{"formula": "Sc3Ga5", "sg": "Pnma", "xc": "r²SCAN", "shear elastic modulus [GPa]": 37, "Young's modulus of elasticity [GPa]": 98}
{"formula": "Cu5V2O8", "sg": "P-4", "xc": "r2SCAN+U", "K0 [GPa]": 83}
{"formula": "cubic IrPTe", "sg": "P2₁3, no. 198", "case": "temperature: 600, bands: hse06, doping: 21", "xc": "Boltzmann transport at a constant relaxation time (r2SCAN's bands fitted to HSE06's, with spin-orbit coupling)", "Seebeck coefficient at 600 K and a hole concentration of 10²¹ cm⁻³ in the constant relaxation time approximation [uV/K]": 87, "hole conductivity effective mass at p = 10²¹ cm⁻³ and 600 K [m0]": 0.57, "Fermi surface complexity factor at a hole concentration of 10²¹ cm⁻³ and 600 K": 4.5, "maximum p-type power factor at 600 K (τ = 10 fs) [μW/(cm K²)]": 46.2, "peak thermoelectric power factor (PF) for holes along the most favourable axis at 600 K with a constant relaxation time of 10 fs [μW/(cm K²)]": 46.2, "ratio of the maximum p-type power factor along the best axis to the worst-axis power factor at the same carrier concentration and 600 K": 1.0}
{"formula": "cubic Ag₃Sn₂Si₃P₆", "sg": "I-43m, no. 217", "case": "(110) facet", "xc": "r2SCAN+rVV10", "E_vac − E_VBM [eV]": 5.20}
{"formula": "monoclinic Gd₃ScO₆", "sg": "P2₁/c, no. 14", "xc": "r²SCAN", "average volume per atom [Å^3/atom]": 13.7}
{"formula": "rhombohedral Cu₃GeTa₃O₁₁", "sg": "R-3c, no. 167", "case": "temperature: 300", "xc": "r2SCAN+U", "c-axis lattice thermal conductivity at 300 K from the Boltzmann transport equation with r2SCAN+U [W/mK]": 2.87}
{"formula": "orthorhombic Sr₂AgInAsPH₂", "sg": "Pmna, no. 53", "xc": "HSE06", "theoretical band gap [eV]": 1.76}
{"formula": "NaYO2", "sg": "R-3m", "xc": "r2SCAN+rVV10", "ΔHf [eV per atom]": -3.09}
{"formula": "Lu3CuO6", "sg": "P-1", "xc": "r2SCAN+U", "mass density [g/cm^3]": 9.32, "decomposition energy ΔEd (compound minus competing phases) [meV/atom]": 34}
{"formula": "cubic BeIr₂Se₄", "sg": "Fd-3m, no. 227", "xc": "r²SCAN", "theoretical band gap [eV]": 0.70}
{"formula": "B3 BeTe", "expt.": "smallest direct gap = 4.1 eV (298 K)", "xc": "r²SCAN", "theoretical min. direct gap [eV]": 4.08}
{"formula": "rhombohedral InS₉", "sg": "R-3, no. 148", "xc": "r²SCAN", "reflectivity at 58.4 nm (TDDFT) [%]": 9.7, "reflectivity at 30.4 nm (TDDFT) [%]": 0.19, "TDDFT absorption depth at 58.4 nm [nm]": 14.9, "TDDFT absorption depth at 30.4 nm [nm]": 113.2, "optical penetration depth at 30.4 nm divided by that at 58.4 nm": 7.6}
{"formula": "orthorhombic BaNiO₂", "sg": "Cmcm, no. 63", "case": "temperature: 600, bands: hse06, carriers: holes, doping: 19", "xc": "AMSET without the carriers' screening of phonons (r2SCAN's bands fitted to HSE06's, with spin-orbit coupling)", "AMSET-predicted Seebeck coefficient α at nh = 10¹⁹ cm⁻³ and T = 600 K [uV/K]": 531, "AMSET-calculated p-type power factor maximized over carrier concentration at 600 K [μW/(cm K²)]": 2.9, "maximum p-type power factor along the best axis at 600 K from AMSET [μW/(cm K²)]": 8.8, "p-type power factor anisotropy at 600 K (AMSET, best-axis peak over worst-axis value at the same doping)": 722.3, "dimensionless figure of merit at 600 K, optimized over hole concentration, for an assumed phonon thermal conductivity": 0.16}
{"formula": "NaW3O8", "sg": "Pmma", "xc": "r2SCAN, from the optical spectrum", "ħω_p (Drude) [eV]": 3.88}
{"formula": "trigonal Li₂Ca₁₁Si₄S₁₄", "sg": "P-3m1, no. 164", "xc": "HSE06", "theoretical band gap [eV]": 1.63}
{"formula": "monoclinic Y₃ScSi₄O₁₄", "sg": "P2, no. 3", "xc": "r²SCAN", "K0 [GPa]": 152}
{"formula": "orthorhombic AlAsO₄", "sg": "Cmmm, no. 65", "xc": "r²SCAN", "optical dielectric constant calculated with r2SCAN": 3.70}
{"formula": "TlBaPbBiAsF5", "sg": "R3m", "xc": "rev-vdW-DF2", "ΔHf [eV per atom]": -2.25}
{"formula": "trigonal Be₄GeTe₅", "sg": "P3m1, no. 156", "case": "temperature: 300", "xc": "Boltzmann equation in r2SCAN+rVV10", "isotropic average of the lattice thermal conductivity tensor at 300 K (Boltzmann transport, r2SCAN meta-GGA) [W/mK]": 12.91, "lowest directional κL at 300 K (r2SCAN+vdW) [W/mK]": 3.27, "lattice thermal conductivity anisotropy κ_max/κ_min at 300 K (dispersion-corrected r2SCAN)": 5.4, "average frequency-normalised phonon broadening at 300 K from r2SCAN including dispersion interactions [%]": 0.5, "off-diagonal fraction κOD/κL at 300 K (BTE, r2SCAN) [%]": 0.48}
{"formula": "orthorhombic Tl₂Pd₃Te₄", "sg": "Fddd, no. 70", "xc": "HSE06", "average volume per atom [Å^3/atom]": 28.6}
{"formula": "rhombohedral Hf₂SnB₂", "sg": "R-3m, no. 166", "xc": "rev-vdW-DF2", "average volume per atom [Å^3/atom]": 14.7}
{"formula": "orthorhombic Rh₆VO₄(PO₄)₅", "sg": "Amm2, no. 38", "xc": "DD-r2SCANH with spin-orbit coupling", "theoretical band gap [eV]": 2.92}
{"formula": "tetragonal BaPtSi₃", "sg": "I4mm, no. 107", "case": "(110) facet", "xc": "r²SCAN", "work function Φ [eV]": 3.42}
{"formula": "trigonal WMo₂Se₂S₄", "sg": "P3m1, no. 156", "xc": "HSE06+D3", "average volume per atom [Å^3/atom]": 17.4}